Simulation summary

## KAcS₂ (R-3m, rhombohedral)
HSE results
calculated energy gap: 3.77 eV

## α-KrF₂
HSE results
calculated energy gap: 4.93 eV

## Bi₄MgO₉ (P2/c, monoclinic)
HSE results
calculated energy gap: 2.59 eV

## Rb2CuZnSiAs3 (Pm)
HSE results
calculated energy gap: 0.98 eV

## KLuO2 (R-3m)
HSE results
calculated energy gap: 5.38 eV

## Ga₂Al₆P₆S₃ (Cmc2₁, orthorhombic)
r2SCANh results
calculated energy gap: 3.08 eV

## CdMn₅Al₄As₄Se₆ (Pm, monoclinic)
r²SCAN results
calculated energy gap: 1.88 eV

## TiCuSiTe (P4/nmm, tetragonal)
HSE results
calculated energy gap: 0.00 eV

## Ca₃Lu₂Ta₂Mo₃O₂₀ (C2/c, monoclinic)
HSE results
calculated energy gap: 4.76 eV

## AuSi₂P₃ (Cc, monoclinic)
HSEsol results
calculated energy gap: 0.65 eV

## Li₆Mg₂Ta₅Sb₅O₃₀ (P1, triclinic)
G0W0 with spin-orbit coupling results
calculated energy gap: 5.42 eV

## Ra3GaN3 (Pnma)
HSE results
calculated energy gap: 1.03 eV

## Ca6SnO8 (Fm-3m)
HSE results
calculated energy gap: 4.92 eV

## PaNbO5 (C2/m)
HSE results
calculated energy gap: 4.34 eV

## Rb₄RuF₆ (R-3c, rhombohedral)
r²SCAN results
calculated energy gap: 2.24 eV

## ScAlO₃ (R3m, rhombohedral)
DD-r2SCANH results
calculated energy gap: 7.21 eV